TM predicts that MnIr₈ (#139) has a density of states N(E) averaged over approximately EF ± 0.2 eV of 0.877 states/eV per atom, a spin polarization near EF of 0.86 % and a maximum site-projected spin moment of 2.723 μ_B.
rigid-ion Morse (force field) gives TiSn₃O₈ (#71) (+2% equibiaxial strain in (001)) an E_strain of 14.60 meV/atom and a mean biaxial stress (tension positive) of 9.650 GPa.
DFT (LDA) predicts that PuRu₂Si₂ (#69) (remark: not the ground state) has a density of states N(E) averaged over approximately EF ± 0.4 eV of 1.833 states/eV per atom and a maximum site-projected spin moment of 4.664 μ_B.
DFT (LDA) gives Pb₇Bi₂ (#162) an atomic volume of 29.0 Å³ per atom.
PBEsol+DMFT predicts that YFe₂ (#227) has a largest long-lived d-shell local moment in the paramagnetic state of 1.133 μ_B, a largest instantaneous d-shell moment m_inst of 2.087 μ_B and a mass enhancement m*/m of 2.508.
DFT (r2SCAN) predicts that NiRhF₆ (#149) has an a-axis lattice constant of 4.784 Å, a c lattice constant of 4.553 Å, a crystal density of 5.070 g/cm^3 and an average nearest-neighbour interatomic distance of 1.938 Å.
hybrid DFT (HSE06) gives Ba2HfOS3 (Immm) (-0.5% biaxial strain in the (001) plane) a calculated min. direct gap of 2.588 eV, an E_strain of 0.859 meV/atom and a mean biaxial stress (tension positive) of -1.042 GPa.
DFT-PBEsol predicts that TiNi₄Pt₅ (#123) has an atomic volume of 13.2 Å³ per atom.
DFT-PBEsol gives Sc₂Ni₂Zn (#71) (at 4 gigapascals) an atomic volume of 14.9 Å³ per atom.
hybrid DFT (HSE06) predicts that HfZr2Ru4Ge2Si2 (Immm) (on the lattice of HfZr2Ni4Ge2Si2) has a density of states N(E) averaged over approximately EF ± 0.4 eV of 0.377 states/eV per atom.
hybrid DFT (HSE06) predicts that LiTiPt₂ (#123) (remark: doubtful: it includes the strain energy of another functional's geometry) has a ΔEf of -0.95 eV/atom.
r²SCAN+D3(BJ) gives KOsOCl₄ (#12) (uniaxial strain ∥ [010]: +0.8%) an a-axis lattice constant of 12.11 Å, a unit-cell edge length b of 3.736 Å, a c lattice constant of 7.202 Å, a crystal density of 4.158 g/cm^3, an average nearest-neighbour interatomic distance of 2.320 Å and a shortest center-to-vertex distance in the O coordination polyhedron of 1.868 Å.